Relaxed structures from a DFT study of Sc on B's site at the coherent twin boundary on (111) in BAs (F-43m); a rotation twin

They can include metastable forms, forms that only their symmetry keeps from distorting, and reference structures, such as a clean host or a free molecule. Many lattices were held, and may come from another functional. Learned potentials proposed many of the starting structures, and made any amorphous part.

A periodic cell with the fault and a point defect at one site (144 As, 143 B and 1 Sc atoms), relaxed in r2SCAN:
288
Lattice="10.1538 -5.8623 0 0 11.7246 0 0 0 33.2042" pbc="T T T"
B 3.384 0.046 0.015
As 1.343 2.998 1.843
As 5.425 2.998 1.842
As 8.388 -2.921 2.048
As 6.77 -0.004 2.047
As 10.134 0.044 2.039
As 8.533 2.941 2.048
As 3.384 5.854 2.02
As 6.788 5.906 2.039
As 10.151 5.859 2.047
As 5.05 -2.901 2.054
As 3.384 0.183 2.113
As 1.718 8.823 2.054
B 6.724 -3.879 2.74
B 10.027 -3.927 2.737
B 8.457 -0.974 2.741
B 1.727 -0.933 2.744
B 5.041 -0.932 2.744
B 6.895 1.935 2.737
B 1.626 4.895 2.699
B 5.142 4.895 2.699
B 8.464 4.888 2.741
B 0.044 7.845 2.74
B 3.384 7.817 2.744
Sc 3.384 2.921 3.094
As 10.143 -3.937 4.824
As 5.082 -1.007 4.827
As 8.454 -1.002 4.819
As 6.778 1.925 4.824
As 1.674 4.838 4.821
As 5.093 4.837 4.821
As 8.467 4.86 4.819
As 0.006 7.79 4.818
As 3.384 7.792 4.817
As 6.761 7.79 4.819
As 1.686 10.717 4.827
As 3.384 1.786 5.207
B 6.766 -1.986 5.522
B 10.137 -1.99 5.52
B 8.467 0.948 5.519
B 6.784 3.872 5.52
B 1.701 6.809 5.51
B 5.066 6.809 5.51
B 8.454 6.81 5.519
B 0.001 9.738 5.522
B 3.384 9.746 5.52
B 1.621 0.897 5.622
B 5.147 0.897 5.622
B 3.384 3.853 5.593
As 6.773 -1.986 7.598
As 10.149 -1.986 7.596
As 8.466 0.944 7.597
As 3.384 3.893 7.636
As 6.772 3.877 7.596
As 10.148 3.876 7.598
As 1.695 6.806 7.591
As 5.072 6.806 7.591
As 8.455 6.806 7.597
As 3.384 9.74 7.594
As 1.644 0.92 7.661
As 5.124 0.92 7.661
B 8.459 -2.966 8.289
B 3.384 -0.036 8.301
B 6.8 -0.048 8.333
B 1.681 2.897 8.299
B 5.086 2.897 8.299
B 8.463 2.896 8.289
B 0.004 5.833 8.285
B 3.384 5.844 8.308
B 6.764 5.833 8.285
B 10.122 5.814 8.333
B 1.69 8.763 8.283
B 5.078 8.763 8.283
As 8.462 -2.961 10.383
As 3.384 -0.03 10.391
As 6.784 -0.036 10.407
As 1.689 2.906 10.389
As 5.079 2.906 10.389
As 8.46 2.901 10.383
As 0.003 5.836 10.381
As 3.384 5.844 10.393
As 6.766 5.836 10.381
As 10.138 5.827 10.407
As 1.69 8.767 10.38
As 5.078 8.767 10.38
B 6.772 -1.988 11.086
B 10.152 -1.979 11.078
B 1.687 0.948 11.081
B 5.081 0.948 11.081
B 8.468 0.951 11.087
B 3.384 3.885 11.079
B 6.77 3.883 11.078
B 10.15 3.875 11.086
B 1.691 6.816 11.08
B 5.078 6.816 11.08
B 8.454 6.813 11.087
B 3.384 9.741 11.077
As 6.77 -1.98 13.149
As 1.692 0.956 13.146
As 5.078 0.956 13.146
As 8.466 0.957 13.15
As -0.001 3.888 13.144
As 3.385 3.888 13.145
As 6.77 3.888 13.144
As 1.691 6.819 13.146
As 5.078 6.819 13.146
As 8.457 6.819 13.15
As 0 9.745 13.149
As 3.385 9.748 13.144
B 10.153 -3.928 13.832
B 5.077 -0.999 13.832
B 8.462 -0.998 13.834
B 3.385 1.934 13.832
B 6.771 1.934 13.832
B 1.692 4.866 13.832
B 5.078 4.865 13.832
B 8.462 4.865 13.834
B 0.001 7.795 13.84
B 3.385 7.796 13.833
B 6.768 7.795 13.84
B 1.692 10.726 13.832
As 5.077 -0.992 15.901
As 8.462 -0.992 15.902
As 0 1.94 15.901
As 3.385 1.94 15.901
As 6.77 1.94 15.901
As 1.693 4.871 15.901
As 5.078 4.871 15.901
As 8.462 4.87 15.903
As 0.001 7.802 15.906
As 3.385 7.802 15.902
As 6.769 7.802 15.906
As 1.693 10.733 15.901
B 8.462 -2.945 16.591
B 3.385 -0.013 16.589
B 6.77 -0.013 16.589
B 1.693 2.918 16.589
B 5.077 2.918 16.589
B 8.462 2.918 16.591
B 0.001 5.848 16.591
B 3.385 5.849 16.589
B 6.77 5.848 16.591
B 1.693 8.78 16.591
B 5.077 8.78 16.591
B 0.001 11.711 16.589
As 8.463 -2.939 18.659
As 3.385 -0.007 18.658
As 6.77 -0.008 18.658
As 1.693 2.923 18.658
As 5.078 2.924 18.658
As 8.462 2.923 18.659
As 0.001 5.854 18.659
As 3.385 5.855 18.658
As 6.77 5.854 18.659
As 1.693 8.786 18.659
As 5.077 8.786 18.659
As 0.001 11.717 18.658
B 6.77 -1.961 19.346
B 1.693 0.97 19.346
B 5.077 0.97 19.346
B 8.462 0.97 19.346
B 0.001 3.902 19.346
B 3.385 3.902 19.346
B 6.769 3.902 19.346
B 1.693 6.833 19.346
B 5.077 6.833 19.346
B 8.462 6.833 19.346
B 0.001 9.764 19.346
B 3.385 9.764 19.346
As 8.462 -4.887 21.415
As 3.386 -1.956 21.414
As 6.77 -1.955 21.414
As 1.693 0.975 21.415
As 5.078 0.976 21.415
As 8.462 0.976 21.415
As 0.001 3.907 21.415
As 3.386 3.907 21.415
As 6.77 3.907 21.415
As 1.693 6.838 21.415
As 5.078 6.838 21.415
As 0.001 9.769 21.415
B 6.77 -3.909 22.102
B 1.694 -0.978 22.102
B 5.077 -0.978 22.102
B 8.462 -0.978 22.102
B 0.001 1.954 22.102
B 3.385 1.954 22.103
B 6.77 1.954 22.102
B 1.693 4.885 22.103
B 5.077 4.885 22.103
B 8.462 4.885 22.102
B 0.001 7.816 22.102
B 3.385 7.816 22.102
As 6.769 -3.903 24.169
As 1.694 -0.973 24.168
As 5.076 -0.973 24.168
As 8.461 -0.972 24.169
As 0.001 1.96 24.168
As 3.385 1.959 24.17
As 6.769 1.96 24.168
As 1.693 4.89 24.17
As 5.078 4.89 24.17
As 8.463 4.89 24.169
As 0.001 7.821 24.169
As 3.385 7.822 24.169
B 5.077 -2.926 24.86
B 8.461 -2.926 24.858
B 0.004 0.007 24.854
B 3.385 0.006 24.859
B 6.767 0.007 24.854
B 1.693 2.937 24.86
B 5.077 2.937 24.86
B 8.463 2.936 24.858
B 0 5.868 24.858
B 3.385 5.87 24.859
B 6.77 5.869 24.858
B 1.693 8.799 24.86
As 8.46 -2.919 26.948
As 0.006 0.014 26.94
As 3.385 0.011 26.95
As 6.763 0.014 26.94
As 10.152 0.013 26.948
As 8.464 2.944 26.948
As 3.385 5.877 26.949
As 6.772 5.875 26.948
As 5.076 -2.92 26.951
As 1.693 2.944 26.951
As 5.077 2.944 26.951
As 1.693 8.804 26.951
B 6.769 -3.896 27.645
B 1.694 -0.966 27.643
B 5.076 -0.966 27.643
B 8.451 -0.959 27.63
B -0.001 1.966 27.64
B 3.385 1.966 27.645
B 6.77 1.966 27.64
B 1.693 4.901 27.641
B 5.077 4.901 27.641
B 8.473 4.903 27.63
B 0 7.829 27.645
B 3.385 7.83 27.649
As 6.769 -3.892 29.714
As 10.151 -3.888 29.705
As 1.695 -0.962 29.71
As 5.074 -0.962 29.71
As 8.443 -0.951 29.688
As 3.384 1.967 29.713
As 6.772 1.975 29.704
As 1.688 4.906 29.706
As 5.08 4.907 29.706
As 8.48 4.911 29.688
As 0 7.833 29.714
As 3.384 7.838 29.72
B 8.464 -4.866 30.398
B 3.385 -1.931 30.415
B 6.764 -1.937 30.401
B 10.125 -1.919 30.355
B 1.688 0.99 30.397
B 5.08 0.99 30.397
B 8.459 0.996 30.398
B 3.384 3.926 30.393
B 6.797 3.943 30.355
B 1.693 6.858 30.405
B 5.076 6.858 30.405
B 0.006 9.788 30.401
As 10.111 -1.912 32.404
As 6.811 3.951 32.403
As 8.464 -4.865 32.474
As 3.384 -1.91 32.495
As 6.759 -1.937 32.477
As 1.689 0.988 32.467
As 5.08 0.988 32.467
As 8.458 0.998 32.474
As 3.384 3.922 32.462
As 1.692 6.863 32.479
As 5.076 6.863 32.479
As 0.01 9.787 32.477
B 1.626 2.967 33.047
B 5.143 2.967 33.047
B 10.151 -5.847 33.172
B 5.065 -2.907 33.179
B 8.449 -2.912 33.163
B 6.771 0.015 33.172
B 10.15 0.023 33.159
B 8.473 2.95 33.163
B 3.384 5.871 33.153
B 6.772 5.885 33.159
B 1.703 8.817 33.179

A periodic cell with the fault and a point defect at one site (144 As, 143 B and 1 Sc atoms), relaxed in r2SCAN:
288
Lattice="10.1538 -5.8623 0 0 11.7246 0 0 0 33.2042" pbc="T T T"
B 5.036 2.907 0.014
As 3.5 -0.339 1.84
As 1.457 3.199 1.84
As 8.412 -2.938 2.038
As 0.006 0.003 2.018
As 6.772 -0.002 2.045
As 10.107 0.056 2.046
As 3.385 5.864 2.045
As 5.103 8.724 2.046
As 1.662 8.753 2.038
As 4.917 2.838 2.112
As 8.421 2.938 2.052
As 6.755 5.822 2.052
B 10.111 -3.858 2.697
B 5.156 -1.079 2.735
B 8.456 -0.977 2.739
B 6.712 1.961 2.743
B 10.105 1.976 2.738
B 5.055 4.831 2.743
B 8.46 4.884 2.742
B 1.644 5.003 2.735
B 3.382 7.81 2.739
B 6.765 7.761 2.738
B 1.716 10.684 2.697
Sc 2.55 1.471 3.09
As 6.793 -3.903 4.817
As 1.74 -0.97 4.819
As 5.104 -0.973 4.822
As 8.477 -0.961 4.817
As 0.03 1.99 4.819
As 6.796 1.962 4.826
As 1.71 4.906 4.822
As 5.098 4.903 4.826
As 8.48 4.895 4.815
As 0.017 7.833 4.817
As 3.407 7.821 4.817
As 3.527 2.036 5.205
B 8.491 -4.88 5.508
B 3.421 -1.952 5.518
B 6.795 -1.947 5.517
B 8.486 0.993 5.52
B 0.021 3.938 5.518
B 6.788 3.918 5.519
B 1.712 6.858 5.517
B 5.104 6.852 5.52
B 0.019 9.792 5.508
B 1.738 1.003 5.59
B 5.18 0.954 5.62
B 3.417 4.008 5.62
As 8.489 -4.874 7.589
As 3.41 -1.944 7.594
As 6.798 -1.945 7.595
As 1.702 0.982 7.634
As 8.488 0.987 7.596
As 0.022 3.925 7.594
As 6.792 3.921 7.592
As 1.715 6.859 7.596
As 5.099 6.857 7.596
As 0.024 9.788 7.589
As 5.146 0.962 7.66
As 3.407 3.975 7.66
B 5.105 -2.917 8.287
B 8.486 -2.922 8.283
B 0.013 0.007 8.306
B 3.416 0.006 8.297
B 6.823 -0.005 8.331
B 5.105 2.947 8.299
B 8.486 2.943 8.281
B 1.713 2.955 8.297
B 0.026 5.88 8.287
B 3.407 5.911 8.331
B 6.792 5.877 8.281
B 1.713 8.81 8.283
As 5.099 -2.917 10.382
As 8.482 -2.922 10.379
As 0.012 0.008 10.391
As 3.405 0.009 10.388
As 6.805 0.003 10.405
As 1.709 2.945 10.387
As 5.1 2.945 10.389
As 8.482 2.942 10.378
As 0.023 5.875 10.381
As 3.404 5.892 10.405
As 6.788 5.875 10.378
As 1.71 8.808 10.379
B 8.477 -4.874 11.078
B 3.403 -1.945 11.077
B 6.792 -1.949 11.085
B 1.709 0.987 11.077
B 5.1 0.986 11.079
B 8.488 0.99 11.084
B 0.017 3.92 11.076
B 3.403 3.925 11.079
B 6.791 3.921 11.076
B 1.707 6.857 11.085
B 5.101 6.857 11.084
B 0.017 9.779 11.078
As 8.475 -4.876 13.144
As 3.399 -1.946 13.143
As 6.785 -1.949 13.148
As 1.706 0.986 13.143
As 5.092 0.986 13.144
As 8.48 0.989 13.147
As 0.014 3.918 13.142
As 3.399 3.918 13.144
As 6.786 3.919 13.142
As 1.704 6.852 13.148
As 5.096 6.851 13.147
As 0.014 9.778 13.144
B 6.784 -3.9 13.838
B 1.706 -0.969 13.83
B 5.091 -0.97 13.831
B 8.476 -0.968 13.832
B 0.013 1.963 13.83
B 3.398 1.963 13.83
B 6.784 1.963 13.83
B 1.705 4.895 13.831
B 5.092 4.894 13.83
B 8.476 4.894 13.831
B 0.014 7.827 13.838
B 3.399 7.825 13.832
As 6.78 -3.902 15.904
As 1.702 -0.971 15.899
As 5.086 -0.971 15.9
As 8.471 -0.971 15.9
As 0.009 1.961 15.899
As 3.394 1.96 15.899
As 6.779 1.961 15.899
As 1.701 4.892 15.899
As 5.087 4.892 15.899
As 8.471 4.892 15.9
As 0.01 7.824 15.904
As 3.394 7.823 15.901
B 5.085 -2.926 16.589
B 8.471 -2.925 16.589
B 0.009 0.006 16.587
B 3.393 0.006 16.587
B 6.778 0.006 16.587
B 1.701 2.937 16.587
B 5.085 2.937 16.587
B 8.47 2.937 16.589
B 0.008 5.868 16.589
B 3.393 5.868 16.587
B 6.778 5.867 16.589
B 1.701 8.8 16.589
As 5.081 -2.928 18.657
As 8.466 -2.928 18.657
As 0.004 0.003 18.656
As 3.388 0.003 18.656
As 6.773 0.003 18.656
As 1.696 2.934 18.656
As 5.081 2.934 18.656
As 8.465 2.934 18.657
As 0.004 5.865 18.657
As 3.388 5.865 18.656
As 6.773 5.865 18.657
As 1.696 8.796 18.657
B 8.465 -4.883 19.344
B 3.387 -1.952 19.344
B 6.772 -1.952 19.344
B 1.695 0.979 19.344
B 5.079 0.979 19.344
B 8.464 0.979 19.344
B 0.003 3.91 19.345
B 3.387 3.91 19.344
B 6.772 3.91 19.344
B 1.695 6.841 19.344
B 5.08 6.841 19.344
B 0.003 9.773 19.344
As 6.767 -1.955 21.413
As 10.152 -1.955 21.413
As 1.691 0.976 21.413
As 5.075 0.977 21.412
As 8.46 0.976 21.412
As 3.383 3.907 21.412
As 6.768 3.908 21.412
As 10.152 3.908 21.413
As 1.691 6.838 21.413
As 5.075 6.838 21.412
As 8.46 6.838 21.413
As 3.383 9.77 21.413
B 10.151 -3.91 22.101
B 5.074 -0.978 22.1
B 8.459 -0.978 22.1
B 3.382 1.953 22.101
B 6.767 1.954 22.099
B 10.151 1.953 22.1
B 1.689 4.883 22.1
B 5.075 4.883 22.099
B 8.459 4.884 22.1
B 3.382 7.815 22.1
B 6.767 7.815 22.1
B 1.69 10.746 22.101
As 10.147 -3.913 24.169
As 5.069 -0.981 24.166
As 8.454 -0.981 24.167
As 3.378 1.95 24.169
As 6.763 1.952 24.166
As 10.147 1.951 24.167
As 1.685 4.88 24.166
As 5.072 4.88 24.166
As 8.455 4.881 24.168
As 3.378 7.811 24.167
As 6.763 7.812 24.167
As 1.685 10.743 24.169
B 8.453 -2.936 24.857
B 3.376 -0.005 24.858
B 6.759 -0.003 24.852
B 10.146 -0.004 24.856
B 1.684 2.926 24.858
B 5.07 2.926 24.857
B 8.454 2.927 24.858
B 3.378 5.854 24.852
B 6.762 5.857 24.858
B 10.145 5.857 24.857
B 1.684 8.788 24.856
B 5.07 8.788 24.856
As 8.447 -2.938 26.947
As 3.371 -0.008 26.949
As 6.752 -0.004 26.938
As 10.139 -0.006 26.946
As 1.679 2.922 26.949
As 5.066 2.924 26.948
As 8.45 2.924 26.949
As 3.373 5.848 26.938
As 6.758 5.854 26.949
As 10.139 5.853 26.948
As 1.68 8.783 26.946
As 5.065 8.783 26.946
B 10.139 -3.918 27.639
B 5.065 -0.986 27.637
B 8.438 -0.978 27.628
B 3.373 1.946 27.643
B 6.757 1.947 27.641
B 10.141 1.946 27.643
B 1.679 4.878 27.637
B 5.066 4.877 27.641
B 8.447 4.876 27.647
B 3.373 7.796 27.628
B 6.757 7.808 27.643
B 1.677 10.738 27.639
As 10.132 -3.918 29.704
As 5.058 -0.992 29.702
As 8.428 -0.976 29.686
As 3.371 1.945 29.711
As 6.753 1.947 29.708
As 10.137 1.944 29.712
As 1.671 4.875 29.702
As 5.063 4.873 29.708
As 8.441 4.873 29.718
As 3.369 7.785 29.686
As 6.753 7.806 29.712
As 1.674 10.732 29.704
B 6.749 -1.963 30.396
B 10.108 -1.949 30.353
B 1.675 0.966 30.391
B 5.066 0.965 30.395
B 8.442 0.971 30.399
B 3.37 3.903 30.395
B 6.748 3.895 30.413
B 10.135 3.897 30.403
B 1.675 6.825 30.396
B 5.063 6.824 30.399
B 8.444 6.827 30.403
B 3.367 9.726 30.353
As 10.095 -1.941 32.402
As 3.367 9.711 32.402
As 6.748 -1.964 32.472
As 1.679 0.968 32.46
As 5.067 0.967 32.465
As 8.44 0.975 32.475
As 3.372 3.903 32.465
As 6.729 3.884 32.493
As 10.131 3.895 32.477
As 1.674 6.824 32.472
As 5.066 6.82 32.475
As 8.44 6.825 32.477
B 3.386 -0.077 33.045
B 1.627 2.969 33.045
B 8.438 -2.941 33.158
B 6.755 -0.011 33.17
B 10.129 -0.001 33.162
B 8.434 2.927 33.178
B 6.753 5.839 33.178
B 3.369 5.855 33.17
B 10.144 5.856 33.151
B 1.673 8.777 33.157
B 5.065 8.771 33.162

A periodic cell with the fault and a point defect at one site (144 As, 143 B and 1 Sc atoms), relaxed in r2SCAN:
288
Lattice="10.1538 -5.8623 0 0 11.7246 0 0 0 33.2042" pbc="T T T"
B 8.399 -2.819 0.009
B 3.514 -0.001 0.009
B 8.396 2.821 0.009
B 1.756 3.044 0.009
B 6.64 5.861 0.01
B 1.759 8.683 0.009
As 0.001 0 1.874
As 5.074 -2.929 2.068
As 8.459 -2.921 2.071
As 3.396 -0.001 2.071
As 6.77 0.001 2.069
As 1.697 2.941 2.071
As 5.081 2.934 2.068
As 8.456 2.924 2.071
As 0.001 5.859 2.067
As 3.385 5.863 2.069
As 6.76 5.862 2.071
As 1.699 8.786 2.071
B 1.666 -0.961 2.707
B 0.001 1.923 2.707
B 8.49 4.902 2.707
B 6.766 -3.905 2.751
B 5.082 -0.976 2.762
B 8.461 -0.973 2.762
B 3.39 1.957 2.751
B 6.768 1.952 2.762
B 1.695 4.889 2.762
B 5.074 4.886 2.762
B 0.001 7.812 2.751
B 3.387 7.814 2.762
As 6.771 -3.907 4.823
As 1.689 -0.973 4.791
As 5.079 -0.977 4.829
As 8.464 -0.974 4.829
As 0.001 1.95 4.792
As 3.386 1.955 4.823
As 6.769 1.955 4.829
As 1.693 4.888 4.829
As 5.077 4.885 4.829
As 8.467 4.889 4.792
As 0.001 7.818 4.823
As 3.387 7.817 4.829
B 8.467 -4.886 5.498
B 6.772 -1.953 5.516
B 3.38 -1.949 5.507
B 1.689 0.976 5.498
B 5.077 0.978 5.516
B 8.463 0.98 5.516
B 0.001 3.902 5.507
B 3.385 3.909 5.516
B 6.777 3.913 5.507
B 1.693 6.842 5.516
B 5.079 6.841 5.516
B 0.001 9.777 5.498
As 8.465 -4.885 7.573
As 3.383 -1.951 7.579
As 6.771 -1.953 7.584
As 1.692 0.977 7.573
As 5.077 0.979 7.584
As 8.463 0.979 7.584
As 0.001 3.906 7.579
As 3.385 3.909 7.584
As 6.774 3.911 7.579
As 1.693 6.842 7.584
As 5.079 6.841 7.584
As 0.001 9.774 7.573
B 5.077 -2.929 8.273
B 8.464 -2.932 8.272
B 0.002 0.002 8.269
B 3.384 0.002 8.271
B 6.771 0.002 8.275
B 1.693 2.93 8.272
B 5.08 2.934 8.273
B 8.465 2.935 8.272
B 0.001 5.862 8.273
B 3.386 5.864 8.274
B 6.773 5.865 8.272
B 1.692 8.797 8.272
As 5.078 -2.93 10.366
As 8.463 -2.932 10.365
As 0.001 0.001 10.364
As 3.385 0.001 10.365
As 6.771 0.001 10.367
As 1.694 2.931 10.365
As 5.079 2.932 10.366
As 8.464 2.933 10.366
As 0.002 5.862 10.366
As 3.386 5.863 10.367
As 6.772 5.864 10.366
As 1.693 8.795 10.365
B 8.464 -4.885 11.062
B 3.385 -1.953 11.061
B 6.77 -1.954 11.062
B 1.693 0.977 11.062
B 5.078 0.978 11.062
B 8.463 0.978 11.062
B 0.001 3.908 11.061
B 3.386 3.908 11.062
B 6.771 3.909 11.062
B 1.693 6.84 11.062
B 5.078 6.84 11.062
B 0.002 9.772 11.062
As 8.463 -4.886 13.131
As 3.385 -1.954 13.13
As 6.77 -1.954 13.131
As 1.692 0.977 13.131
As 5.078 0.977 13.131
As 8.462 0.977 13.131
As 0.001 3.908 13.13
As 3.385 3.908 13.131
As 6.77 3.909 13.13
As 1.693 6.839 13.131
As 5.078 6.839 13.131
As 0.001 9.771 13.131
B 6.77 -3.909 13.821
B 1.693 -0.977 13.821
B 5.077 -0.977 13.821
B 8.462 -0.978 13.821
B 0.001 1.954 13.821
B 3.385 1.954 13.821
B 6.77 1.954 13.821
B 1.693 4.885 13.821
B 5.078 4.885 13.821
B 8.462 4.885 13.822
B 0.001 7.817 13.821
B 3.385 7.817 13.821
As 6.769 -3.908 15.893
As 1.692 -0.977 15.893
As 5.077 -0.977 15.893
As 8.461 -0.977 15.893
As 0 1.954 15.893
As 3.385 1.954 15.892
As 6.77 1.954 15.893
As 1.693 4.885 15.893
As 5.077 4.885 15.893
As 8.462 4.885 15.893
As 0 7.816 15.893
As 3.385 7.816 15.893
B 5.077 -2.931 16.583
B 8.462 -2.932 16.584
B 0 0 16.584
B 3.385 0 16.584
B 6.769 0 16.584
B 1.693 2.931 16.584
B 5.077 2.931 16.583
B 8.462 2.931 16.584
B 0 5.862 16.583
B 3.385 5.862 16.584
B 6.769 5.862 16.584
B 1.692 8.793 16.584
As 5.076 -2.931 18.655
As 8.461 -2.931 18.656
As 0 0 18.656
As 3.384 0 18.656
As 6.769 0 18.656
As 1.692 2.931 18.656
As 5.077 2.931 18.655
As 8.462 2.931 18.656
As 0 5.862 18.655
As 3.384 5.862 18.656
As 6.769 5.863 18.656
As 1.692 8.794 18.656
B 8.461 -4.885 19.347
B 3.384 -1.954 19.347
B 6.768 -1.954 19.347
B 1.692 0.977 19.347
B 5.076 0.978 19.347
B 8.462 0.977 19.347
B 0 3.908 19.347
B 3.385 3.908 19.347
B 6.769 3.908 19.347
B 1.692 6.839 19.346
B 5.077 6.84 19.347
B 0 9.771 19.347
As 8.461 -4.885 21.419
As 3.383 -1.953 21.419
As 6.768 -1.955 21.419
As 1.691 0.977 21.419
As 5.076 0.978 21.419
As 8.462 0.977 21.419
As -0.001 3.907 21.419
As 3.385 3.908 21.419
As 6.77 3.909 21.419
As 1.691 6.839 21.418
As 5.076 6.841 21.419
As -0.001 9.771 21.419
B 6.769 -3.908 22.111
B 1.691 -0.976 22.111
B 5.075 -0.976 22.108
B 8.46 -0.978 22.108
B -0.001 1.953 22.111
B 3.383 1.954 22.111
B 6.77 1.954 22.108
B 1.693 4.884 22.108
B 5.077 4.887 22.108
B 8.462 4.886 22.111
B -0.001 7.817 22.111
B 3.382 7.816 22.108
As 6.769 -3.908 24.183
As 1.691 -0.976 24.183
As 5.076 -0.975 24.179
As 8.46 -0.979 24.179
As 0 1.953 24.183
As 3.384 1.955 24.182
As 6.771 1.954 24.179
As 1.693 4.883 24.179
As 5.078 4.887 24.179
As 8.462 4.886 24.183
As 0 7.816 24.182
As 3.382 7.816 24.179
B 5.072 -2.929 24.866
B 8.463 -2.932 24.875
B -0.001 0 24.879
B 3.382 -0.001 24.875
B 6.769 0 24.873
B 1.69 2.93 24.875
B 5.081 2.934 24.865
B 8.461 2.933 24.874
B 0 5.857 24.865
B 3.384 5.862 24.873
B 6.77 5.862 24.875
B 1.692 8.795 24.875
As 5.067 -2.925 26.954
As 8.459 -2.932 26.971
As -0.001 0 26.978
As 3.384 0.003 26.971
As 6.769 0 26.967
As 1.694 2.93 26.971
As 5.087 2.937 26.954
As 8.464 2.93 26.97
As 0 5.85 26.954
As 3.384 5.863 26.967
As 6.768 5.866 26.971
As 1.69 8.792 26.971
B 6.753 -3.899 27.646
B 3.401 1.964 27.646
B 0 7.798 27.646
B 1.687 -0.974 27.676
B 5.074 -0.975 27.662
B 8.461 -0.98 27.662
B 0 1.948 27.676
B 6.772 1.956 27.662
B 1.692 4.882 27.662
B 5.079 4.887 27.662
B 8.466 4.888 27.676
B 3.382 7.818 27.662
As 6.737 -3.889 29.704
As 5.077 -0.972 29.731
As 8.457 -0.979 29.732
As 3.416 1.973 29.704
As 6.773 1.951 29.731
As 1.697 4.883 29.732
As 5.077 4.89 29.731
As 0 7.779 29.704
As 3.38 7.814 29.731
As 1.709 -0.987 29.76
As -0.001 1.973 29.761
As 8.444 4.876 29.761
B 8.389 -4.844 30.429
B 3.398 -1.962 30.439
B 6.762 -1.944 30.428
B 1.764 1.018 30.429
B 5.089 0.979 30.427
B 8.457 0.966 30.428
B 0 3.924 30.439
B 3.392 3.918 30.428
B 6.756 3.9 30.439
B 1.697 6.828 30.428
B 5.065 6.841 30.428
B 0 9.687 30.428
Sc 0.001 0 32.159
As 8.11 -4.682 32.508
As 3.388 -1.956 32.509
As 6.726 -1.9 32.505
As 8.437 0.912 32.506
As 5.147 0.988 32.505
As 2.045 1.18 32.507
As 0 3.911 32.509
As 6.766 3.907 32.509
As 3.429 3.963 32.505
As 1.718 6.774 32.505
As 5.008 6.851 32.505
As 0 9.364 32.507
B 5.071 -2.927 33.197
B 6.77 0 33.2
B 5.083 2.935 33.197
B 0 5.855 33.197
B 3.385 5.862 33.2
